r²SCAN run on CoSi2 (space group Fm-3m), fluorite-type structure, in compression along [100], other stresses relaxed (remark: past the first instability in r2SCAN) finished: d(Si–Si) of the most stretched bond at a compressive strain of 14% = 2.801 Å, d(Si–Si) of the most stretched bond at a compressive strain of 16% = 2.823 Å, d(Si–Si) of the most stretched bond at a compressive strain of 18% = 2.846 Å, d(Si–Si) of the most stretched bond at a compressive strain of 20% = 2.868 Å, d(Si–Si) of the most stretched bond at a compressive strain of 22% = 2.893 Å, d(Si–Si) of the most stretched bond at a compressive strain of 24% = 2.922 Å
r²SCAN run on Si (space group Fd-3m, #227), ordered alloy with indium at a site fraction x = 1/16 on the silicon sublattice, neutral Si15In supercell, space group F-43m, uniaxial tension along [111], all other stress components relaxed finished: length of the most stretched Si–Si bond at 12.5% tensile strain = 2.670 Å, length of the most stretched Si–Si bond at 15% tensile strain = 2.759 Å, length of the most stretched Si–Si bond at 17.5% tensile strain = 2.886 Å, length of the most stretched Si–Si bond at 18.8% tensile strain = 2.937 Å, length of the most stretched Si–Si bond at 20% tensile strain = 3.021 Å